We ran GGA-PBEsol on a neutral Bi interstitial in Rh3Bi2S2 (I213) (28-atom cell, from the pure elements) and found that its energy of formation is 3.02 eV.
When the (100) surface of IrRhNi2 (I-4m2, tetragonal) (slab thickness = 3.6 Å) is calculated with r2SCAN meta-GGA, the computed band-gap energy is 0.00 eV.